Computed values

r2SCAN gives Ti₄Ir₂Si₃Ge [Imma] an enthalpy of formation of -0.9 eV/atom.
OFR2 gives SnIn₂Se₄ [R3̄m] a mean density of states in a window of roughly ±0.2 eV centred on EF of 0.092 states/eV per atom.
rev-vdW-DF2 gives NiSe₂ [P3̄m1] a bulk modulus K of 67 GPa.
rVV10 predicts that W₆S₃O [Amm2] has a mean density of states in a window of roughly ±0.2 eV centred on EF of 0.752 states/eV per atom.
PET-MAD-S 1.6 (machine-learned potential) predicts that ZrRh₄Ga₃ [R3̄m] has a volume of 15 A^3/atom.
SevenNet-l3i5 (machine-learned potential) predicts that Pd₅AuCd₂ [I4/mmm] (remark: without LO-TO splitting) has an ω_max(Γ) of 181 cm-1.
AM05 predicts that Nb₃Co [P4/mmm] has a mean density of states in a window of roughly ±0.2 eV centred on EF of 0.920 states/eV per atom, a mean magnitude of the group velocity on the Fermi surface of 3.637 10⁵ m/s, a spin polarization near the Fermi level of 11.78 % and a largest local spin magnetic moment μ_spin of 0.872 μB.
PET-MAD-S 1.6 (machine-learned potential) predicts that MgCdHg₂Se₄ [P1̄] (+2.4% biaxial strain in the (010) plane) has an energy relative to the unstrained structure of 3.426 meV atom⁻¹ and a half-trace of the in-plane stress tensor (compression negative) of 0.795 GPa.